First-principles data

Na2InBiBr6 in R3 by LDA => enthalpy of formation -1.48 eV atom⁻¹
PdPtTe4 in Pca21 by r²SCAN => enthalpy of formation -0.29 eV atom⁻¹
Al4N2PSb in R3m by rev-vdW-DF2 => enthalpy of formation -0.64 eV atom⁻¹
Zn3Pb5Se4Te4 in Cm by r²SCAN => enthalpy of formation -0.47 eV atom⁻¹
ordered Zr0.5Ti1.5Pt2InSb in C2 by r²SCAN+rVV10 (remark: doubtful: it includes the strain energy of another functional's geometry) => enthalpy of formation -0.92 eV atom⁻¹
FeCoPtPd in Pmmm by PET-OMat-S (machine-learned potential) => enthalpy of formation -0.11 eV atom⁻¹
Ag3Mn3VS8 in R-3m by GGA-PBEsol => enthalpy of formation -0.46 eV atom⁻¹
ordered Cs0.5Rb0.5PbBr3 in P4/mmm by MACE-MPA-0+D3(BJ) (machine-learned potential) => enthalpy of formation -1.52 eV atom⁻¹
Al6CuNi3Pt2 in Amm2 by MS-B86bl (remark: doubtful: it includes the strain energy of another functional's geometry) => enthalpy of formation -0.74 eV atom⁻¹
Mg3CdGeO6 in R3m by LDA (remark: doubtful: it includes the strain energy of another functional's geometry) => enthalpy of formation -2.15 eV atom⁻¹
GeTe5 in Cmcm by r²SCAN (remark: doubtful: it includes the strain energy of another functional's geometry) => enthalpy of formation 0.19 eV atom⁻¹
AuCuSr4As2 in P4/mmm by r²SCAN => enthalpy of formation -0.90 eV atom⁻¹